We ran transition-state theory on ωB97M-V//r²SCAN+rVV10 on the reaction O-H* + HfCl4 → O-HfCl3* + HCl at a full inhibitor layer of (dimethylamino)dimethyl(3,3,3-trifluoropropyl)silane (bound by SiMe2(C2H4CF3)(NMe2) + H* → SiC5H10F3* + C2H7N; 2.1 per nm²), less one molecule per cell, on amorphous SiO2 with 4.1×10¹⁴ OH/cm² (lateral cell area 1.45 nm², under 10 Pa of gas) (remark: not checked against measurements; one patch of a glass that a learned potential made; the slab has a lower form; with estimated vibrations) and found that its Arrhenius activation energy of the reaction from the adsorbed state (250 °C) is 0.75 eV, its log10 of the rate constant of the reaction from the adsorbed state in s⁻¹ (250 °C) is 5.9, its log10 of the reverse rate constant in s⁻¹ (250 °C) is 8.9, its Arrhenius activation energy of desorption of the gaseous product (250 °C) is 0.33 eV, its log10 of the rate constant of desorption of the gaseous product in s⁻¹ (250 °C) is 12.4 and its log10 of the reaction probability per collision (250 °C) is -2.0.

We ran transition-state theory on rev-vdW-DF2//r²SCAN+rVV10 on the reaction Hf(NMe2)4 → C8H23HfN4* + H* (by C-H scission, on the surface's metal atoms; Hf(NMe2)4 = tetrakis(dimethylamido)hafnium) at a full inhibitor layer of aniline (bound by aniline → C6H6N* + ½ H2; 3.5 per nm²) on W(110) with a (2×1) array of threefold-coordinated O adatoms at a coverage of 0.5 ML (lateral cell area 1.70 nm², under 10 Pa of gas) (remark: not checked against measurements; with estimated vibrations) and found that its Arrhenius activation energy of the reaction from the adsorbed state (250 °C) is 1.79 eV, its log10 of the rate constant of the reaction from the adsorbed state in s⁻¹ (250 °C) is -9.2 and its log10 of the reaction probability per collision (250 °C) is -24.2.

We ran transition-state theory on optB88-vdW//r²SCAN+rVV10 on the reaction HfCl4 → HfCl3* + Cl* at a full inhibitor layer of 1-hexene (bound by BuCHCH2 → C6H11* + ½ H2; 2.7 per nm²), less one molecule per cell, on bare Cu(111) (1.48 nm² cell, gas at 10 Pa) (remark: not checked against measurements; the inhibitors move aside, over an unknown barrier; with estimated vibrations) and found that its Arrhenius activation energy of the reaction from the adsorbed state (250 °C) is 0.25 eV, its log10 of the rate constant of the reaction from the adsorbed state in s⁻¹ (250 °C) is 10.7, its log10 of the reverse rate constant in s⁻¹ (250 °C) is 12.4 and its log10 of the forward rate per site in s⁻¹, ignoring the reverse reaction (250 °C) is 4.1.

When the reaction [C8H17O3P]H* + HfCp(NMe2)3 → [C8H17O3P]Hf(C5H5)(NMe2)2* + HNMe2 (HfCp(NMe2)3 = (cyclopentadienyl)tris(dimethylamido)hafnium) at a full inhibitor layer of octylphosphonic acid (bound by OctPO3H2 + NH2* → PC8H18O3* + NH3; 4.3 per nm²) on amorphous Si3N4 with surface densities of 4.3 NH2 and 4.3 NH per nm² (lateral cell area 1.16 nm², under 10 Pa of gas) is calculated with transition-state theory on ωB97M-V//r²SCAN+rVV10 (remark: not checked against measurements; from a constrained structure, not a true saddle; its edge-sharing tetrahedra may be unusually reactive; one patch of a glass that a learned potential made; the slab has a lower form; with estimated vibrations), the Arrhenius activation energy of the reaction from the adsorbed state (250 °C) is 5.05 eV, the log10 of the rate constant of the reaction from the adsorbed state in s⁻¹ (250 °C) is -37.7 and the log10 of the reaction probability per collision (250 °C) is -51.0.

When the reaction O-H* + MoCl5 → O-MoCl4* + HCl at a full inhibitor layer of 3-hexyne (bound by hexyne + H* → C6H11*; 2.7 per nm²), less one molecule per cell, on amorphous WO3 surface bearing 4.1 OH groups per square nanometer, a model of the native oxide on W metal (lateral cell area 1.46 nm², under 10 Pa of gas) is calculated with transition-state theory on optB88-vdW//r²SCAN+rVV10 (remark: not checked against measurements; from a constrained structure, not a true saddle; one patch of a glass that a learned potential made; the products lie above the transition state; with estimated vibrations), the Arrhenius activation energy of the reaction from the adsorbed state (400 °C) is 0.95 eV, the log10 of the rate constant of the reaction from the adsorbed state in s⁻¹ (400 °C) is 6.9 and the log10 of the reaction probability per collision (400 °C) is -4.1.

When the reaction MoCl5 → MoCl4* + Cl* at a full inhibitor layer of aniline (bound by aniline → C6H6N* + H*; 3.6 per nm²), less one molecule per cell, on bare CoSi2(111) slab with a Si-Co-Si top trilayer (lateral cell area 1.10 nm², under 10 Pa of gas) is calculated with transition-state theory on r²SCAN+rVV10 (remark: not checked against measurements; from a constrained structure, not a true saddle; with estimated vibrations), the Arrhenius activation energy of the reaction from the adsorbed state (400 °C) is 0.70 eV, the log10 of the prefactor of the reaction from the adsorbed state in s⁻¹ (400 °C) is 13.2, the log10 of the rate constant of the reaction from the adsorbed state in s⁻¹ (400 °C) is 7.9, the log10 of the reverse rate constant in s⁻¹ (400 °C) is 1.5 and the log10 of the reaction probability per collision (400 °C) is 0.0.

We ran transition-state theory on rev-vdW-DF2//r²SCAN+rVV10 on the reaction O-H* + MoOCl4 → O-MoOCl3* + HCl on (001)-oriented monoclinic HfO2 with an aminated surface of 3.8 NH2 bridges and 3.8 OH bridges per nm² (lateral cell area 1.06 nm², under 10 Pa of gas) (remark: this method missed its lab check on sticking probabilities; a higher saddle may lie on the way; an unconfirmed saddle; from a constrained structure, not a true saddle; the slab has a lower form; with estimated vibrations) and found that its Arrhenius activation energy of the reaction from the adsorbed state (250 °C) is 0.14 eV, its log10 of the rate constant of the reaction from the adsorbed state in s⁻¹ (250 °C) is 11.5 and its log10 of the reaction probability per collision (250 °C) is -0.6.

When the reaction [C4H11O3Si]H* + Hf(NMe2)4 → [C4H11O3Si]Hf(NMe2)3* + HNMe2 (Hf(NMe2)4 = tetrakis(dimethylamido)hafnium) at a full inhibitor layer of butyltrihydroxysilane (bound by Si(nBu)(OH)3 → SiC4H11O3* + ½ H2; 5.1 per nm²) on bare Ru(0001) slab (lateral cell area 1.57 nm², under 10 Pa of gas) is calculated with transition-state theory on rev-vdW-DF2//r²SCAN+rVV10 (remark: not checked against measurements; an unconfirmed saddle; with estimated vibrations), the Arrhenius activation energy of the reaction from the adsorbed state (250 °C) is 1.60 eV, the log10 of the rate constant of the reaction from the adsorbed state in s⁻¹ (250 °C) is -6.8 and the log10 of the reaction probability per collision (250 °C) is -21.4.

When the reaction MoO2Cl2 → MoO2Cl* + Cl* at a full inhibitor layer of pyridine (bound by pyridine → C5H4N* + ½ H2; 4.5 per nm²) on bare TiN(100) (1.78 nm² cell, gas at 10 Pa) is calculated with transition-state theory on r²SCAN+rVV10 (remark: not checked against measurements; from a constrained structure, not a true saddle; the adsorbed precursor is ionized, so this holds only at about one per cell; the top may be a constrained point on the way into the layer; with estimated vibrations), the Arrhenius activation energy of the reaction from the adsorbed state (400 °C) is 0.51 eV, the log10 of the prefactor of the reaction from the adsorbed state in s⁻¹ (400 °C) is 10.9, the log10 of the rate constant of the reaction from the adsorbed state in s⁻¹ (400 °C) is 7.1 and the log10 of the forward rate per site in s⁻¹, ignoring the reverse reaction (400 °C) is 2.8.

When the reaction C2H5O* + H2 → EtOH + H* at a full inhibitor layer of ethanol (bound by EtOH + OH* → C2H5O* + H2O; 3.4 per nm²) on amorphous MoO3 with 4.1 OH per nm² (a model of molybdenum's native oxide) (1.46 nm² cell, gas at 10 Pa) is calculated with transition-state theory on rev-vdW-DF2//r²SCAN+rVV10 (remark: r2SCAN+rVV10 missed its lab check on layers' densities and losses; one patch of a glass that a learned potential made), the Arrhenius activation energy of the reaction from the adsorbed state (250 °C) is 1.51 eV, the log10 of the rate constant of the reaction from the adsorbed state in s⁻¹ (250 °C) is -3.7 and the log10 of the reaction probability per collision (250 °C) is -17.4.

We ran transition-state theory on ωB97M-V//r²SCAN+rVV10 on the reaction O-H* + MoO2(acac)2 → O-MoO2(acac)* + Hacac (MoO2(acac)2 = bis(acetylacetonato)dioxomolybdenum) on hydroxylated ZrO2(-111) in the monoclinic phase, with 4.5 bridging OH/nm² (lateral cell area 1.33 nm², under 10 Pa of gas) (remark: r2SCAN+rVV10 missed its lab check on sticking probabilities; includes a rearrangement of the surface; with estimated vibrations) and found that its Arrhenius activation energy of the reaction from the adsorbed state (250 °C) is 0.95 eV and its log10 of the rate constant of the reaction from the adsorbed state in s⁻¹ (250 °C) is 5.2.

When the reaction O-H* + InCp → O-In* + CpH (InCp = (cyclopentadienyl)indium) at a full inhibitor layer of (dimethylamino)trimethylsilane (bound by SiMe3(NMe2) + H* → SiC3H9* + C2H7N; 2.7 per nm²), less one molecule per cell, on amorphous Al2O3 with 7.2 OH per nm² (1.11 nm² cell, gas at 10 Pa) is calculated with transition-state theory on HSE06-D3(BJ)//r²SCAN+rVV10 (remark: not checked against measurements; one patch of a glass that a learned potential made; the slab has a lower form; with estimated vibrations), the Arrhenius activation energy of the reaction from the adsorbed state (250 °C) is 0.76 eV, the log10 of the rate constant of the reaction from the adsorbed state in s⁻¹ (250 °C) is 5.1, the log10 of the reverse rate constant in s⁻¹ (250 °C) is 2.3, the Arrhenius activation energy of desorption of the gaseous product (250 °C) is 0.55 eV, the log10 of the rate constant of desorption of the gaseous product in s⁻¹ (250 °C) is 11.0 and the log10 of the reaction probability per collision (250 °C) is -2.6.

We ran transition-state theory on ωB97M-V//r²SCAN+rVV10 on the reaction Mo(NtBu)2(NMe2)* + H2 → MoH(NtBu)2* + HNMe2 (with further changes of bonds) on amorphous TiO2 with 4.1 OH per nm², carrying the product of O-H* + Mo(NtBu)2(NMe2)2 → O-Mo(NtBu)2(NMe2)* + HNMe2 (1.46 nm² cell, gas at 10 Pa) (remark: not checked against measurements; one patch of a glass that a learned potential made; other bonds change too; the precursor's own reaction is doubtful) and found that its Arrhenius activation energy of the reaction from the adsorbed state (250 °C) is 0.43 eV, its log10 of the rate constant of the reaction from the adsorbed state in s⁻¹ (250 °C) is 7.1, its log10 of the reverse rate constant in s⁻¹ (250 °C) is 1.5, its Arrhenius activation energy of desorption of the gaseous product (250 °C) is 0.99 eV, its log10 of the rate constant of desorption of the gaseous product in s⁻¹ (250 °C) is 7.8 and its log10 of the reaction probability per collision (250 °C) is -5.9.

We ran transition-state theory on rev-vdW-DF2//r²SCAN+rVV10 on the reaction HfCl4 → HfCl3* + Cl* at a full inhibitor layer of pyridine (bound by pyridine → C5H4N* + ½ H2; 4.2 per nm²), less one molecule per cell, on bare Pt(111) slab (lateral cell area 1.67 nm², under 10 Pa of gas) (remark: not checked against measurements; from a constrained structure, not a true saddle; the inhibitors move aside, over an unknown barrier; the top may be a constrained point on the way into the layer; with estimated vibrations) and found that its Arrhenius activation energy of the reaction from the adsorbed state (250 °C) is 0.45 eV, its log10 of the rate constant of the reaction from the adsorbed state in s⁻¹ (250 °C) is 9.1, its log10 of the reverse rate constant in s⁻¹ (250 °C) is 5.4 and its log10 of the forward rate per site in s⁻¹, ignoring the reverse reaction (250 °C) is 2.1.

When the reaction O-H* + HfCl4 → O-HfCl3* + HCl at a full inhibitor layer of aniline (bound by aniline + OH* → C6H6N* + H2O; 3.3 per nm²), less one molecule per cell, on hydroxylated hexagonal La2O3(0001), with 10.0 OH per nm² (1.20 nm² cell, gas at 10 Pa) is calculated with transition-state theory on r²SCAN+rVV10 (remark: not checked against measurements; from a constrained structure, not a true saddle; the slab has a lower form; the surface has many forms, and lower ones may exist; the true top may be higher; with estimated vibrations), the Arrhenius activation energy of the reaction from the adsorbed state (250 °C) is 0.59 eV, the log10 of the prefactor of the reaction from the adsorbed state in s⁻¹ (250 °C) is 15.0, the log10 of the rate constant of the reaction from the adsorbed state in s⁻¹ (250 °C) is 9.3 and the log10 of the reaction probability per collision (250 °C) is 0.0.

We ran transition-state theory on r²SCAN+rVV10 on the reaction Ge-H* + Ru(tmm)(CO)3 → Ge-Ru(CO)3(tmm·H)* (Ru(tmm)(CO)3 = tricarbonyl(trimethylenemethane)ruthenium) on Si0.5Ge0.5(100) with OH on each dimer's Si and H on its Ge, on alternate sides of the row (lateral cell area 1.22 nm², under 10 Pa of gas) (remark: this method missed its lab check on sticking probabilities; one random arrangement of the alloy) and found that its Arrhenius activation energy of the reaction from the adsorbed state (250 °C) is 1.67 eV, its log10 of the prefactor of the reaction from the adsorbed state in s⁻¹ (250 °C) is 12.8, its log10 of the rate constant of the reaction from the adsorbed state in s⁻¹ (250 °C) is -3.3, its log10 of the reverse rate constant in s⁻¹ (250 °C) is -5.5 and its log10 of the reaction probability per collision (250 °C) is -15.9.

When the reaction Ru(chd)(CO)2* + H2 → Ru(chd)(CO)2(H2) (which leaves the surface) on amorphous Ta2O5 with 4.7 OH/nm² after Ru(chd)(CO)3 → Ru(chd)(CO)2* + CO (lateral cell area 1.27 nm², under 10 Pa of gas) is calculated with transition-state theory on r²SCAN+rVV10 (remark: not checked against measurements; one patch of a glass that a learned potential made; the precursor's own reaction is doubtful; the saddle may be that of another motion; the slab has a lower form), the Arrhenius activation energy of the reaction from the adsorbed state (250 °C) is 0.59 eV, the log10 of the prefactor of the reaction from the adsorbed state in s⁻¹ (250 °C) is 12.2, the log10 of the rate constant of the reaction from the adsorbed state in s⁻¹ (250 °C) is 6.6, the log10 of the reverse rate constant in s⁻¹ (250 °C) is 8.0 and the log10 of the reaction probability per collision (250 °C) is -6.1.

We ran transition-state theory on optB88-vdW//r²SCAN+rVV10 on the reaction Ta(NMe2)5 → Ta(NMe2)4* + NMe2* (Ta(NMe2)5 = pentakis(dimethylamido)tantalum) at a full inhibitor layer of acetic acid (bound by AcOH → C2H3O2* + ½ H2; 5.2 per nm²), less one molecule per cell, on distorted cubic TaN(100), bare (lateral cell area 1.54 nm², under 10 Pa of gas) (remark: not checked against measurements; from a constrained structure, not a true saddle; its electronic state is in doubt; the ideal slab's distortion is peculiar to this cell; with estimated vibrations) and found that its Arrhenius activation energy of the reaction from the adsorbed state (250 °C) is 1.83 eV, its log10 of the rate constant of the reaction from the adsorbed state in s⁻¹ (250 °C) is -7.4 and its log10 of the forward rate per site in s⁻¹, ignoring the reverse reaction (250 °C) is -11.0.

When the reaction [C6H6N]* + MoCl5 → Cl* + [C6H6N]MoCl4 at a full inhibitor layer of aniline (bound by aniline + OH* → C6H6N* + H2O; 3.8 per nm²) on disordered RuO2 layer on Ru(0001), with 3.8 OH per nm² (a model of ruthenium's native oxide) (1.57 nm² cell, gas at 10 Pa) is calculated with transition-state theory on rev-vdW-DF2//r²SCAN+rVV10 (remark: not checked against measurements; a structure isn't fully relaxed; from a constrained structure, not a true saddle; its electronic state is in doubt; one patch of a glass that a learned potential made; the adsorbed precursor is ionized, so this holds only at about one per cell; with estimated vibrations), the Arrhenius activation energy of the reaction from the adsorbed state (400 °C) is 1.17 eV and the log10 of the rate constant of the reaction from the adsorbed state in s⁻¹ (400 °C) is 2.3.

We ran transition-state theory on r²SCAN+rVV10 on the reaction MoF6 → MoF5* + F* at a full inhibitor layer of 3-hexyne (bound by hexyne → C6H9* + ½ H2; 3.3 per nm²) on bare Mo(110) slab (lateral cell area 1.54 nm², under 10 Pa of gas) (remark: not checked against measurements; from a constrained structure, not a true saddle; the adsorbed precursor is ionized, so this holds only at about one per cell; the rate leaves out the wait in a deeper state, so may be far too fast; the top may be a constrained point on the way into the layer; with estimated vibrations) and found that its Arrhenius activation energy of the reaction from the adsorbed state (400 °C) is 0.73 eV and its log10 of the forward rate per site in s⁻¹, ignoring the reverse reaction (400 °C) is 4.1.